{"formula": "Cs2CeYSe4", "sg": "P-3m1, no. 164", "xc": "r2SCAN+rVV10", "hole mass (in the ab plane) [m_e]": 26}
{"formula": "Tl2HfW3O12", "sg": "R-3m, no. 166", "xc": "r²SCAN", "hole mass (in the ab plane) [m_e]": 3.9, "hole mass (along c) [m_e]": 1.4}
{"formula": "DyPtF7", "sg": "P21/c", "xc": "r²SCAN", "hole mass (at 11° from the normal to the bc plane) [m_e]": 4.9, "hole mass (along b) [m_e]": 9.5, "hole mass (at 11° from c) [m_e]": 12}
{"formula": "ReIn2H5", "sg": "I4mm, no. 107", "xc": "r2SCAN+rVV10", "hole mass (in the ab plane) [m_e]": 0.46, "hole mass (along c) [m_e]": 3.3}
{"formula": "BaCa2OsO6(O2)", "sg": "P-1, no. 2", "xc": "r²SCAN", "hole mass (at 7° from the normal to the ac plane) [m_e]": 1.1, "hole mass (at 7° from a) [m_e]": 2.1, "hole mass (at 3° from the normal to the ab plane) [m_e]": 20}
{"formula": "Ca2ZnN2", "sg": "C2/m, no. 12", "xc": "r²SCAN", "hole mass (at 10° from a) [m_e]": 0.64, "hole mass (at 10° from the normal to the ab plane) [m_e]": 2.0, "hole mass (along b) [m_e]": 7.6}
{"formula": "Hg2MnF8", "sg": "C2/m, no. 12", "xc": "r2SCAN+U", "hole mass (at 3° from c) [m_e]": 1.0, "hole mass (at 3° from the normal to the bc plane) [m_e]": 7.2}
{"formula": "Cs3K2AuBi2", "sg": "R-3m, no. 166", "xc": "r2SCAN+rVV10", "hole mass (in the ab plane) [m_e]": 1.9, "hole mass (along c) [m_e]": 0.75}
{"formula": "CuGa2GeO6", "sg": "P1, no. 1", "xc": "r²SCAN", "hole mass (at 12° from the normal to the ac plane) [m_e]": 3.5, "hole mass (at 12° from [10−1]) [m_e]": 8.6, "hole mass (at 3° from [101]) [m_e]": 14}
{"formula": "RbSr2CoO4", "sg": "Cmcm, no. 63", "xc": "r2SCAN+U", "hole mass (along a) [m_e]": 2.0, "hole mass (along c) [m_e]": 38}
{"formula": "Rb2Ag2USe4", "sg": "C2/m", "xc": "r2SCAN+rVV10", "hole mass (along b) [m_e]": 0.70, "hole mass (at 25° from [101]) [m_e]": 47}
{"formula": "LiY4BiS8", "sg": "R3m", "xc": "r2SCAN+rVV10", "hole mass (in the ab plane) [m_e]": 2.9, "hole mass (along c) [m_e]": 0.34}
{"formula": "Na5At4Cl", "sg": "I4/mmm", "xc": "r2SCAN+rVV10", "hole mass (in the ab plane) [m_e]": 1.0}
{"formula": "Rb4Y3NpS8", "sg": "R-3m, no. 166", "xc": "r2SCAN+rVV10", "hole mass (in the ab plane) [m_e]": 1.5, "hole mass (along c) [m_e]": 27}
{"formula": "Ni2InSbO6", "sg": "R3, no. 146", "xc": "r2SCAN+U", "hole mass (in the ab plane) [m_e]": 7.3, "hole mass (along c) [m_e]": 9.3}
{"formula": "LaMoF6", "sg": "C2/m", "xc": "r2SCAN+U", "hole mass (at 5° from [101]) [m_e]": 3.5, "hole mass (along b) [m_e]": 8.6, "hole mass (at 15° from [10−1]) [m_e]": 12}
{"formula": "KGdCuO3", "sg": "C2/m, no. 12", "xc": "r²SCAN", "hole mass (along b) [m_e]": 0.31, "hole mass (at 3° from a) [m_e]": 23}
{"formula": "NaTlNpCl6", "sg": "P-31c, no. 163", "xc": "r2SCAN+rVV10", "hole mass (in the ab plane) [m_e]": 16, "hole mass (along c) [m_e]": 7.2}
{"formula": "Cs4PoO5", "sg": "I4, no. 79", "xc": "r²SCAN", "hole mass (in the ab plane) [m_e]": 32}
{"formula": "CaSc2HfS6", "sg": "R3", "xc": "r²SCAN", "hole mass (in the ab plane) [m_e]": 1.2, "hole mass (along c) [m_e]": 0.49}
{"formula": "BaSn(AsO4)2", "sg": "P-3", "xc": "r²SCAN", "hole mass (in the ab plane) [m_e]": 2.8, "hole mass (along c) [m_e]": 2.1}
{"formula": "FrV2SbO8", "sg": "P-3, no. 147", "xc": "r²SCAN", "hole mass (in the ab plane) [m_e]": 9.7, "hole mass (along c) [m_e]": 7.2}
{"formula": "La3LuZr4O14", "sg": "R-3m", "xc": "r²SCAN", "hole mass (in the ab plane) [m_e]": 2.0, "hole mass (along c) [m_e]": 3.1}
{"formula": "Ba5IrBr5", "sg": "C2/m, no. 12", "xc": "r2SCAN+rVV10", "hole mass (at 14° from the normal to the ab plane) [m_e]": 1.1, "hole mass (along b) [m_e]": 1.2, "hole mass (at 14° from a) [m_e]": 5.5}